Simulation summary

| Crystal | Case | Theory | Remark | Harmonic free energy of adsorption at 10 Pa (200 °C) [eV] | Harmonic free energy of adsorption at 10 Pa (300 °C) [eV] | Harmonic free energy of adsorption at 10 Pa (400 °C) [eV] |
|---|---|---|---|---|---|---|
| iPr-dad adsorbed on Al/Co-terminated CoAl(110) | iPr-dad: 1,4-diisopropyl-1,4-diazabutadiene | rev-vdW-DF2 | this method missed its lab check on binding energies | -1.68 | -1.35 | -1.03 |
| SiBr3CH3 adsorbed on Si-terminated C49-TiSi2(021) (axes a < c < b) | - | optB88-vdW//rev-vdW-DF2 | the same calculation in rev-vdW-DF2 missed its lab check on binding energies | 0.73 | 0.99 | 1.24 |